First-principles data

* zirconium-doped cubic-phase SrTiO3 (Pm-3m) (Zr on 3.7% of Ti sites, 6.2×10²⁰ Zr atoms per cm³), periodic array of neutral dopants, at the undoped r2SCAN lattice, site symmetry m-3m: DFT-r2SCAN (remark: not checked against measurements; forms that distort the whole host were lower) average bond length around Zr 2.037 Å, displacement of the Zr atom from its ideal lattice site 0.00 Å, mean radius R1 of the replaced atom's first coordination shell in the dopant-free host 1.953 Å
* ordered Hf0.5Zr0.5O2 (space group Pc), Y at the Zr position, polar orthorhombic phase, Hf and Zr in alternate (001) planes, charge 0, spin 1/2, about C1 symmetry, nucleus: Hf with 7 O at 2.03 to 2.28 Å, 4.53 Å from the atom with the most spin: DFT-HSE06 (remark: a lower, rearranged state exists) Voronoi spin population of the atom 0.001 electrons, spin-up minus spin-down p occupation in the atom's PAW sphere 0.001 electrons, Nd↑ − Nd↓ in the atom's PAW sphere -0.001 electrons
* α-quartz GeO2, defect pair of Si at the Ge position and Y at the Ge position, charge 0, spin 1/2, about C1 symmetry, nucleus: Ge with 4 O at 1.73 to 1.80 Å, 1.8 Å from the atom with the most spin: r2SCAN on HSE06 geometries (remark: a lower, rearranged state exists; the isotropic part lacks core polarization) a_iso(⁷³Ge) 20.0 MHz, anisotropic ⁷³Ge hyperfine coupling constant b (A∥ = a + 2b) 0.45 MHz
* α-cristobalite SiO2(101) with a single-silanol density of 4.9 nm⁻², reaction O-AlCl(OH)* + H2O → O-Al(OH)2* + HCl (co-reactant's ligand exchange; following O-H* + AlCl3 → O-AlCl2* + HCl and then O-AlCl2* + H2O → O-AlCl(OH)* + HCl; the grafted Al is bonded to one O and one OH of the surface), 1.63 nm² cell: r2SCAN+rVV10 reaction-induced change in the cell's outward surface dipole, with any gaseous byproduct removed, relative to the surface before the step 0.30 e Å
* initially bare Mo(211), after adsorbing 4.1 N per nm², reaction NH3(g) → N(surface) + 3/2 H2(g), 0.97 nm² cell: r2SCAN+rVV10 (remark: this method missed its lab check; a rebuilt layer, which a real surface needn't reach; r2SCAN+rVV10's magnetism here may be an artefact) average ΔE of reaction over the coverage range from zero to the present coverage -0.69 eV
* elementary step MoOBr* + * → MoO* + Br* on Mo5Si3(110) with Si termination: RPBE//rev-vdW-DF2 (remark: this method puts whole depositions too far uphill) ΔE of reaction with adsorbates at infinite separation -0.16 eV
* gas-phase dissociative ionization e⁻ + MnCp(CO)(NH3) → Mn(CO)(NH3)⁺ + Cp + 2 e⁻: r2SCAN-D4//ωB97X-D3(BJ) (remark: not checked against measurements; a ground state's spin is unsure) minimum energy thermochemically required for the reaction at 0 K 9.09 eV
* a bilayer of ZrSSe (S-Zr-Se from the bottom) on ZrSSe (Se-Zr-S from the bottom) in AcB BaC stacking, sites lettered from the bottom, anions in capitals: r2SCAN+rVV10 (remark: not checked against measurements) energy relative to AcB CbA stacking 53.20 meV per unit cell, spacing of the atomic planes bounding the van der Waals gap 3.564 Å
* Al on Si's site with added H near the interface of nitrided SiO2 on the polar faces of 4H-SiC, 0.5 Å into the 4H-SiC from interface 1, the Si face, (0001), of 4H-SiC against nitrided SiO2: DFT-r2SCAN (remark: one site in one model; a metastable level in HSE06; the same calculation in HSE06 missed its lab check) Et − Ev (-1/-2), 4H-SiC 1.35 eV
* aqueous cleavage of the Si-O bond of Si(CH2Cl)(CH3)2-OSiH3 (a cluster model of a silylated oxide or low-k film) by HF, 3 further explicit waters, etchant at 1 mol/L, associative path: ωB97M-V/C-PCM//B3LYP-D4 (remark: this method missed its lab check) G(reactant complex) − G(separated reactants) at 25 °C 35.5 kJ mol⁻¹, G(adduct intermediate) − G(separated reactants) at 25 °C 116.7 kJ mol⁻¹, G(product complex) − G(separated reactants) at 25 °C 26.6 kJ mol⁻¹
* rhombohedral BaTiO3 (space group R3m), Zr on Ba's site: DFT-HSE06 (remark: not converged with the cell's size) ZPL (h⁺ capture at q = +1) 3.50 eV, structural relaxation energy after a defect of charge +1 captures a hole 0.88 eV, mean phonon energy Eph for capture of a hole by the +1 charge state 85 meV, lower limit of the Huang-Rhys parameter for hole capture at q = +1 10.3, classical energy barrier for hole capture by multiphonon emission at charge +1 1.96 eV, photoluminescence peak energy for radiative recombination of a valence-band hole with the defect in charge state +1 2.62 eV
* diamond cubic Si, defect pair of a substitutional As dopant and a substitutional S dopant, charge +1, C3v symmetry, atom: the defect's S, with 3 Si as neighbours: HSE06 at r2SCAN's lattice highest single-atom vibrational wavenumber in a 64-site cell with one k-point and all other atoms frozen 325 cm-1
* the gas-phase dissociative ionization e⁻ + NbPhF4 → NbF4 + Ph⁺ + 2 e⁻: ωB97M-V//ωB97X-D3(BJ) (remark: not checked against measurements) minimum energy thermochemically required for the reaction at 0 K 10.85 eV
* a free-standing (110) film of 10 cation layers cut from rock salt (Fm-3m) AlN, 2×2 cell, with 2 H2O taken up on each face per 46 Å² cell: LDA on r2SCAN+rVV10 geometries (remark: not checked against measurements) formation energy from bulk wurtzite (P63mc) and free H2O molecules at 0 K 233.3 meV per cation, energy of the crystal that it was cut from relative to the bulk wurtzite (P63mc) phase 188.1 meV per cation
* reaction Hf(MeCp)2(NH)* → Hf(MeCp)2* + NH* on Hf/N-terminated HfN(100): r2SCAN+rVV10//rev-vdW-DF2 (remark: this method puts whole depositions too far uphill; an adsorbate's ring lies on the surface, and has nearly left its metal) ΔE of reaction with adsorbates at infinite separation 1.70 eV
* p(2×2)-O/Ir(111) (0.25 ML, fcc hollow), O atom (bonded to C, and to Ir of the surface) of intact adsorbed EtCOOH, coverage 0.98 per nm²: r2SCAN+rVV10 (remark: at best metastable, as a reacted form is lower) oxygen–carbon bond length 1.24 Å, O–Ir bond length to the surface 2.11 Å, Δz above the uppermost heavy atom of the adsorbate-free surface 0.9 Å